{"formula": "HfTiB₂", "sg": "Amm2", "xc": "HSE", "bulk modulus [GPa]": 213}
{"formula": "Ag₂B₂TeS₂Se", "sg": "C2", "xc": "RS-DDH", "calculated smallest direct gap [eV]": 2.212}
{"formula": "YMg₂", "sg": "Fd3̄m", "xc": "SevenNet-l3i5 (machine-learned potential)", "remark": "without LO-TO splitting", "highest zone-center phonon frequency [cm-1]": 334}
{"formula": "ScBi2SbS6", "sg": "P1", "xc": "GGA-PBEsol", "lowest optical phonon at the zone centre (negative if imaginary) [cm⁻¹]": 36.53, "mean electronic relative permittivity": 11.30, "long-wavelength refractive index (mean over directions)": 3.361}
{"formula": "AlSc₂N₃", "sg": "Immm", "case": "[001] axis strained uniaxially by -1.5%", "xc": "r²SCAN", "energy relative to the unstrained cell [meV/atom]": 3.461, "uniaxial stress, positive in tension [GPa]": -6.867}
{"formula": "Tl2ZnF4", "sg": "I4/mmm", "xc": "GGA-PBEsol", "volume [Å³/atom]": 17}
{"formula": "CoNi3Cu2Sn2", "sg": "Fmmm", "xc": "GGA-PBEsol", "remark": "without LO-TO splitting", "highest zone-center phonon frequency [cm-1]": 270}
{"formula": "silica (SiO₂)", "sg": "P2₁", "xc": "MS0", "calculated band gap [eV]": 6.2, "experimental value": "SiO2 (α-quartz, P3121): band gap = 8.9 eV"}
{"formula": "SnPb₃Se₂Te₂", "sg": "R3m", "xc": "GGA-PBEsol", "density [g/cm³]": 7.916, "mean distance to the nearest neighbour [Å]": 3.073, "lattice constant a [Å]": 4.407, "lattice constant c [Å]": 43.16, "mean distance from the Sn site to its 6 nearest neighbours [Å]": 3.069}
{"formula": "PtMgP", "sg": "P6̄m2", "xc": "TM", "calculated band gap [eV]": 0.0}
{"formula": "Ag₄ZnCa", "sg": "F4̄3m", "case": "cell parameters taken from CaMgAg₄", "xc": "HSE", "calculated band gap [eV]": 0.0}
{"formula": "Cd2NH", "sg": "R-3m", "xc": "rSCAN", "density of states within about 0.2 eV of the Fermi level [states/eV per atom]": 0.184, "mean Fermi velocity [10⁵ m/s]": 2.907}
{"formula": "Sc₂SSe₂", "sg": "R3̄m", "xc": "LDA", "elastic constant C13 [GPa]": 13.60, "elastic constant C33 [GPa]": 53.87, "elastic constant C44 [GPa]": 12.93, "Poisson's ratio (Hill average)": 0.241}
{"formula": "niobium gallium carbide MAX phase", "case": "-0.75% equibiaxial strain in (0001)", "xc": "GGA-PBEsol", "volume [Å³/atom]": 14}
{"formula": "magnetite (Fe3O4)", "sg": "Fd-3m", "case": "-3% uniaxial strain along [001]", "xc": "r²SCAN", "net magnetic moment [μB/atom]": 2.0, "experimental value": "unstrained Fe3O4 (cubic, Fd-3m): saturation moment per atom = 0.571 μB (low temperature)"}
{"formula": "K₃H₂F", "sg": "I4/mmm", "xc": "GGA-PBEsol", "hole mass (harmonic mean over directions) [m_e]": 1.345, "shear modulus (Hill average) [GPa]": 13.18, "Young's modulus (Hill average) [GPa]": 32.19, "elastic constant C11 [GPa]": 36.12, "elastic constant C12 [GPa]": 13.31}